Calculated properties

bare Cu(111), intact adsorbed (3-dimethylaminopropyl)dimethylindium, coverage 1.14 per nm² by r2SCAN on r2SCAN+rVV10 geometries (remark: partly dissociated, with a bond stretched by over 18%; at best metastable, as a reacted form is lower) => work function of the adsorbate-covered surface 4.04 eV
fully NH-covered TiN(111), with NH on the N sites that continue the bulk lattice, adsorbed product of the step N-H* + SiH2(NEt2)2 → N-SiH2(NEt2)* + HNEt2, adsorbed at an areal density of 1.08/nm² by r2SCAN on r2SCAN+rVV10 geometries (remark: an idealized termination; the product may have lower forms) => work function of the adsorbate-covered surface 2.75 eV
bare (0001)-oriented cobalt surface, adsorbed product of the step OMe* → O* + CH3* (earlier: OMe is adsorbed alone), adsorbed at an areal density of 1.19/nm² by r2SCAN on r2SCAN+rVV10 geometries (remark: the product may have lower forms) => work function of the adsorbate-covered surface 4.77 eV
bare (111)-oriented aluminum surface, intact adsorbed AlMe2(OiPr), adsorbed at an areal density of 0.91/nm² by r2SCAN on r2SCAN+rVV10 geometries => work function of the adsorbate-covered surface 3.73 eV